First-principles data

According to DFT (LDA), TiVS2 (Pmc21) has a density of states N(E) averaged over approximately E_F ± 0.2 eV of 0.609 states/eV per atom. At the DFT-PBEsol level, the (11-20) facet of C2NbTa (#187) (slab thickness = 3.7 Å) shows a total DOS at the Fermi energy of 0.277 states/eV per atom. At the HSE06@PBE level, an isolated sheet of BiSbTe3 (#12) (1-layer) shows an ionisation energy of 5.25 eV. At the PBE0 level, the (110) surface of Pb3SnSeTe3 (P4/mmm) (16.1 Å film) shows a theoretical electronic band gap of 1.18 eV. According to AM05, B incorporated on the C sublattice (B_{C}) in AlCTi2 MAX phase (substitution level 1/8) (remark: doubtful: it includes the strain energy of another functional's geometry) has a ΔE_sub of 1.53 eV. According to HSE06@PBE, the (110) surface of Sr2SeS (P4/mmm) (15.5 Å film) has a theoretical minimum direct band gap of 3.390 eV. At the DFT-PBE level, F incorporated on the O sublattice (F_{O}) in BiO2Y2 (#139) (ε_biaxial = -0.75%, strain plane (001) in the ordered-cell basis, doping level 1/10) (remark: doubtful: it includes the strain energy of another functional's geometry) shows a ΔE_sub of 0.05 eV. At the PBE+D3 level, In3S6Sb3SeTe2 (#8) shows an E_f of -0.45 eV atom⁻¹.